First-principles data

PBEsol+DMFT predicts that tetragonal Nb$_{3}$Se$_{2}$V (#99) has a largest screened d-shell local moment in the paramagnetic phase of 0.187 μB, a maximum equal-time d-shell moment of 1.841 μB and a quasiparticle mass enhancement factor m*/m$_{b}$ of 1.158.
PET-OMat-S (machine-learned potential) gives rhombohedral AlAsNSc (#160) an elastic stiffness constant C$_{11}$ of 60.04 GPa, an elastic stiffness constant C$_{12}$ of 108.6 GPa, an elastic stiffness constant C$_{13}$ of 64.29 GPa, an elastic stiffness constant C$_{33}$ of 199.2 GPa and an elastic stiffness constant C$_{44}$ of -177.1 GPa.